We ran DFT-r2SCAN on the (11-1) surface of Pb<sub>2</sub>Si<sub>2</sub>O<sub>7</sub> (C2) (remark: may be polar) and found that its surface energy is 0.86 J/m2.

We ran DFT-r2SCAN on sodium wolframate (Na<sub>2</sub>WO<sub>4</sub>) (Fd-3m) and found that its density is 5.20 g/cm³, its energy above competing phases is -78 meV/atom and its cohesive energy is 5.41 eV/atom.

When the (001) surface of TiTa<sub>2</sub>Nb<sub>2</sub>Ni<sub>14</sub>Te (I-4m2) is calculated with RPBE, the adsorption energy of H by RPBE is -0.17 eV, the adsorption energy of S by RPBE is 1.61 eV and the adsorption energy of H less that of S by RPBE is -1.78 eV.

When Hf<sub>2</sub>GaSb<sub>3</sub> (P-4m2) is calculated with DFT-r2SCAN, the density is 9.91 g/cm³, the energy above competing phases is -18 meV/atom, the cohesive energy is 4.38 eV/atom and the states at Fermi level is 0.34 per eV per atom.

We ran DFT-r2SCAN on LiGeB<sub>6</sub> (Cmce) and found that its formation energy is -0.19 eV/atom.

We ran DFT-r2SCAN on Ni<sub>2</sub>Pd<sub>4</sub>AlSi<sub>5</sub> (Pmc2<sub>1</sub>) and found that its density is 7.05 g/cm³, its cohesive energy is 4.92 eV/atom and its states at Fermi level is 0.25 per eV per atom.

We ran DFT-PBEsol on Th<sub>2</sub>Cr<sub>2</sub>C<sub>3</sub> (C2/m) and found that its volume is 14.1 Å³/atom.

When Ti<sub>7</sub>Al<sub>3</sub>B<sub>20</sub> (P6/mmm) is calculated with DFT-r2SCAN, the volume is 8.5 Å³/atom.

We ran DFT-r2SCAN on CuNbO<sub>4</sub> (I4<sub>1</sub>md) and found that its shear modulus is 83 GPa and its Young's modulus is 219 GPa.

When CsLiPt<sub>8</sub>Cd<sub>2</sub>In<sub>13</sub> (P4/nmm) is calculated with r²SCAN+rVV10, the formation energy is -0.53 eV/atom.

We ran DFT-r2SCAN on the (001) surface of TaNb<sub>2</sub>Au (P4/nmm) (remark: on (001), O next to Au, H to Au and Ta) and found that its energy of H2O's fragments side by side in r2SCAN is 0.24 eV.

We ran r²SCAN+rVV10 on the (01-11) surface of HgSb<sub>2</sub> (P-3m1) (remark: perhaps lowered by a distortion) and found that its surface energy is 0.43 J/m2.

We ran r²SCAN+U, with faces that a learned potential relaxed and DFT didn't on K<sub>3</sub>Mo<sub>4</sub>O<sub>12</sub> (R-3) and found that its formation energy of a 5 nm particle, from slabs that a learned potential relaxed and DFT didn't is -2.059 eV per atom.

We ran r²SCAN+rVV10 on Ba<sub>3</sub>Sr(O<sub>2</sub>)<sub>4</sub> (C2/m) and found that its density is 5.54 g/cm³, its energy above competing phases is 12 meV/atom and its cohesive energy is 4.77 eV/atom.

We ran DFT-PBEsol on Sc<sub>4</sub>TaC<sub>4</sub> (C2/m) (remark: the magnetic order is undecided) and found that its magnetic moment is 0.10 μB/atom.

We ran DFT-r2SCAN on ThGe<sub>3</sub> (Cmcm) and found that its density is 8.35 g/cm³, its energy above competing phases is 60 meV/atom, its cohesive energy is 4.84 eV/atom and its states at Fermi level is 0.36 per eV per atom.